Calculated properties

amorphous InGaZnO$_4$ surface model (OH coverage = 6.9 nm⁻²), band of the O-H stretch of OH bonded to Ga and In (one mode per cell) at the reacting site after the step O-HfCl3* + H2O → O-HfCl2(OH)* + HCl (earlier: HfCl4 binds at O-H and loses Cl as HCl), 1.2 nm² surface cell by r2SCAN+rVV10 (remark: not checked against measurements; one small patch, and a learned potential made the glass; other bonds also changed, which the equation doesn't show; the product may have lower forms) -> per-cell infrared absorption intensity for light polarized normal to the surface 20 km/mol
tetragonal PbTiO3 (space group P4mm), Ce on Pb's site by HSE06 (remark: not checked against measurements) -> full width at half maximum of the emission band at room temperature for electron capture at charge +2 0.69 eV
corundum (Al$_2$O$_3$), Ge–Ge defect pair (GeAl–GeAl), charge +1, spin 1/2, about C3 symmetry, nucleus: O with 4 Al at 1.85 to 1.97 Å, 4.19 Å from the atom with the most spin, mean of 3 alike by HSE06 (remark: this charge is never the stable one) -> principal component of A(¹⁷O) with the smallest absolute value -3.50 MHz, intermediate-magnitude principal value of the ¹⁷O hyperfine tensor -3.55 MHz, oxygen-17 hyperfine interaction tensor eigenvalue farthest from zero -5.30 MHz, core correction A$_{1c}$ to the ¹⁷O Fermi-contact hyperfine coupling 0.32 MHz
In-Ga-Zn oxide (amorphous, 4:2:3 metal atomic ratio), Ga atom (bonded to 4 O; 3.92 Å from the defect) at an O vacancy with one H 2.8 Å away (charge -1; as H on metal; the missing O was bonded to 3 In; the metals nearest to the vacant site are In at 1.9 Å, In at 2.0 Å, In at 2.5 Å, In at 3.1 Å and In at 3.2 Å) by HSE06 on r2SCAN geometries (remark: such values missed their lab check; a learned potential made the glass; metals trap two of the electrons, and in HSE06 such forms are almost never as stable as charge +1) -> gallium-71 quadrupolar coupling C_Q 18.3 MHz
ZnS(110) (B3 structure) with a partially dissociated H$_2$S layer (1:1 with surface Zn, one-third present as SH + H), band of the Si-S stretch of SH bonded to Si and Zn (one mode per cell) at the reacting site after the step S-H* + SiMe3(NMe2) → S-SiMe3* + HNMe2, 1.2 nm² surface cell by PBEsol (remark: the product may have lower forms) -> average length of the stretching bonds 2.216 Å
2H-AlN, H–Hf defect pair (H$_\text{i}$–Hf$_\text{Al}$), ground-state configuration in each charge state by HSE06 (remark: not checked against measurements) -> ΔE^f (q = -1, E$_F$ = E$_v$, hydrostatic, ΔV/V$_0$ = -1.5%) 265 meV, ΔE^f (q = -1, E$_F$ = E$_v$, hydrostatic, ΔV/V$_0$ = +1.5%) -259 meV, formation enthalpy change of the defect in charge state -1 with -2% equibiaxial strain in the (001) plane, Fermi energy at the valence-band edge 583 meV, formation enthalpy change of the defect in charge state -1 with uniaxial loading along [100] to -1% strain, preferred orientation, Fermi energy at the valence-band edge 106 meV, formation enthalpy change of the defect in charge state -1 with uniaxial loading along [100] to +1% strain, preferred orientation, Fermi energy at the valence-band edge -122 meV
reaction Ir(C2H4)2(acac)* → Ir(CH3C(O)CHC(CH2)O)(C2H4)2* + H* on Ir(100), acac: acetylacetonate by r2SCAN+rVV10//rev-vdW-DF2 (remark: this method puts whole depositions too far uphill; a bond is so stretched that an adsorbate may be little more than its pieces) -> reaction energy at infinite separation of the adsorbed species -1.00 eV
the reaction SiCl4* → SiCl3* + Cl* on Ru/Si-terminated CsCl-type RuSi(110) precovered with 6.2 CO per nm², 0.97 nm² cell by optB88-vdW//rev-vdW-DF2 (remark: the same calculation in rev-vdW-DF2 missed its lab check on clean surfaces' barriers; DFT didn't follow the whole path) -> reaction barrier measured from the adsorbed reactant 1.21 eV, E$_a$,app (from the gas-phase reactant) 0.59 eV
otherwise clean Si(111)-2×2 with adatoms, band of the bend of SiH bonded to four Si (mixed with the bend of GeH bonded to three Si; 2 modes per cell) at the reacting site before the step H* + H* → H2(g) (at an adatom and the nearest rest atom (Si-H and Ge-H)), 1.5 nm² surface cell by r2SCAN+rVV10 -> contribution of the assigned motion to the band 77 %
sphalerite-type GaN with As on 2.08% of the anion positions, relaxed lattice, Ga$_{48}$N$_{47}$As simulation cell by r2SCAN+rVV10 -> cell volume divided by the number of cation sites 22.97 Å^3
Ti(CH3NCH2)(N(CH3)2)3 adsorbed on Si/Ti-terminated Ti5Si3(0001) by RPBE//rev-vdW-DF2 (remark: the same calculation in rev-vdW-DF2 missed its lab check; the program warned about an electronic state; some starts fell apart, so it may be short-lived) -> formation energy referenced to solid Ti and gas-phase CH$_4$, NH$_3$ and H$_2$ 7.50 eV
RuAl (space group Pm$\bar{3}$m), under uniaxial tension along [210], all other stress components relaxed by RPBE (remark: not checked against measurements; in r2SCAN an instability sets in before the peak) -> ε$_{eng}$ at peak tensile stress 18.1 %
the reaction Sc(Me-amd)Cp2* → Sc(CH3NC(CH3)NCH2)Cp2* + H* on Al/Sc-terminated Al3Sc(111) precovered with 3.4 C2H5 per nm², 2.03 nm² cell, Me-amd: N,N'-dimethylacetamidinate by harmonic transition-state theory on rev-vdW-DF2 (remark: this method missed its lab check on clean surfaces' barriers; may be too fast, as any rise to the separated fragments isn't counted) -> log10 of the rate constant of the forward reaction in s⁻¹ at 200 °C 0.2, log10 of the rate constant of the forward reaction in s⁻¹ at 300 °C 2.3, log10 of the rate constant of the forward reaction in s⁻¹ at 400 °C 3.9, log10 of the reactive sticking coefficient at 300 °C, neglecting site blocking by the layer -10.3
amorphous ternary oxide containing indium and gallium in a mole ratio of 3 to 1, O atom (bonded to 4 In; 3.34 Å from the defect) at interstitial H (charge +1; as a hydroxyl; nearest metals In at 2.5 Å, In at 2.7 Å, In at 2.9 Å, In at 3.2 Å and In at 3.3 Å) by r²SCAN (remark: such values missed their lab check; a learned potential made the glass) -> oxygen-17 quadrupolar coupling C_Q 3.29 MHz, EFG asymmetry parameter η 0.38
a single Co adatom on bare hexagonal La2O3(0001), unreacted with the surface by HSE06+D3(BJ)//r2SCAN+rVV10 (remark: the same calculation in r2SCAN+rVV10 missed its lab check) -> −E$_{ads}$, relative to the free atom (positive for stable adsorption) 1.38 eV
cluster of 2 Zn atoms on the bare NiAl(110) surface, most stable of the structures adsorbed flat by r2SCAN+rVV10 -> d$_{min}$(Zn-Zn) in the cluster 2.69 Å, distance to the nearest surface Ni atom 2.36 Å, cluster charge by Bader (QTAIM) partitioning 0.06 e, cluster-projected net spin moment, Hirshfeld scheme 0.0 Bohr magnetons, adhesion energy of the cluster to the support, without cluster relaxation energy (positive = attractive) 3.03 eV
H$_3$PO$_4$-induced Hf–N bond rupture in the oxidized hafnium nitride surface model Hf(OH)$_3$-NHHf(OH)$_3$ under aqueous conditions, 3 added explicit waters, c(etchant) = 1 mol/L, via initial addition of the new group to the metal by PBE0-D3(BJ)/SMD//B3LYP-D4 (remark: this method missed its lab check; includes the metal's uptake of water; the metal may hold too few waters; forms with a further bridge, which can be much lower, were left out) -> free energy of the pre-reaction complex with respect to the isolated reactants at 25 °C -163.1 kJ mol⁻¹, activation free energy from the separated reactants to the first transition state (Hf–O bond formation) at 25 °C -145.8 kJ mol⁻¹, free-energy difference at 25 °C (first intermediate, with the bond intact and a non-water entering group attached to the metal, minus separated reactants) -193.3 kJ mol⁻¹, ΔG$_{TS2}$ relative to the free reactants (Hf-O bond forming, T = 25 °C) -161.4 kJ mol⁻¹, ΔG(IM2) relative to isolated reactants (bond unbroken, new metal-bound group other than H₂O, T = 25 °C) -208.0 kJ mol⁻¹
Au(111) (clean surface), ordered monolayer of the carboxylic acid C3H6O2 (R-COOH → RCOO* + ½ H2, R = ethyl) by BEEF-vdW on rev-vdW-DF2 geometries (remark: this kind of calculation missed its lab check; without the herringbone reconstruction) -> most stable coverage by energy per molecule (among 3.92, 4.58 and 5.49) 4.58 molecules/nm²
gaseous AlH3(OH2), name: aquatrihydridoaluminium by binary-encounter-Bethe (BEB) theory on G0W0 levels//ωB97X-D3(BJ) (remark: not checked against measurements) -> total electron-impact ionization cross section at 12 eV 0.500 Å², total electron-impact ionization cross section at 15 eV 1.64 Å², total electron-impact ionization cross section at 20 eV 3.38 Å², total electron-impact ionization cross section at 30 eV 5.55 Å², total electron-impact ionization cross section at 50 eV 6.94 Å², total electron-impact ionization cross section at 70 eV 7.05 Å²
reaction Ru(CH3)Cp(CO)2* + O* → Ru(cyclo[CCHCHCHCH])(CH3)(CO)2* + OH* on Ru(0001) by harmonic transition-state theory on optB88-vdW//rev-vdW-DF2 (remark: the same calculation in rev-vdW-DF2 missed its lab check on barriers; a ligand is bound by another atom than usual; an adsorbate's ring lies on the surface, and has nearly left its metal) -> 300 °C reverse rate constant per site at unit coverages, log10(k/s⁻¹) -4.8
In-site-doped InSb (F-43m) with 4.5×10²⁰ Tl atoms per cm³ (3.12% of that sublattice), neutral dopants in a periodic supercell, lattice constants fixed at the undoped r2SCAN+rVV10 values, without SOC by TASK on r2SCAN geometries (remark: not checked against measurements) -> number of delocalized host-band carriers per dopant atom 0.00
amorphous In-Ga-Zn oxide (In:Ga:Zn = 1:2:1), O atom (bonded to 3 Ga; 3.23 Å from the defect) at interstitial H (charge -1; as a hydroxyl; nearest metals Ga at 2.5 Å, In at 2.7 Å, In at 3.0 Å, Ga at 3.1 Å and Zn at 3.1 Å) by r²SCAN (remark: such values missed their lab check; a learned potential made the glass; it may ionize in a larger cell; metals trap two of the electrons, and in HSE06 such forms are almost never as stable as charge +1) -> oxygen-17 quadrupolar coupling C_Q 4.81 MHz, EFG asymmetry parameter η 0.30
clean GaAs(001)-β2(2×4), reaction Sb(CH3)3(g) → Sb(CH3)2* + CH3* (dissociative adsorption; Sb(CH3)2 goes to the As atom and CH3 to the Ga atom) at a threefold atom at the trench's edge and the dimer atom that it bears (bare Ga and bare As), 2.55 nm² cell by RPBE//r2SCAN+rVV10 (remark: not checked against measurements) -> adsorption energy of the reactant before it reacts (negative values mean binding) -0.21 eV, reaction energy with the separated reactants as the zero of energy, to the product -0.29 eV
hydroxylated rutile SnO2(110), with 4.7 terminal OH and 4.7 bridging OH per nm², ordered monolayer of the aminosilane C10H17NSi (O-H* + R-SiMe2(NMe2) → O-SiMe2R* + HNMe2, R = phenyl), packing density 3.11 molecules/nm², 2 per supercell by rev-vdW-DF2 (remark: this kind of calculation missed its lab check; sensitive to the slab's thickness) -> height of the monolayer's topmost atom above that of the uncoated surface, excluding hydrogen atoms 5.5 Å